r²SCAN+rVV10 shifted to the HSE06 gap run on Cs2SrPbCl6 (Fm-3m) finished: static index of refraction (electronic only) = 1.72, electronic part of the relative permittivity (ε_el) = 2.94, real refractive index (589 nm) = 1.75, Abbe coefficient = 31, direct absorption edge (α = 1 μm⁻¹) = 5.28 eV, computed absorption onset relative to the band gap = 0.01 eV
r²SCAN+rVV10 shifted to the HSE06 gap run on BaSrPI (R3m) finished: static index of refraction (electronic only) = 2.32, electronic part of the relative permittivity (ε_el) = 5.41, real refractive index (589 nm) = 2.68, long-wavelength Δn = 0.004, double refraction for 589 nm light = 0.105, direct absorption edge (α = 1 μm⁻¹) = 2.16 eV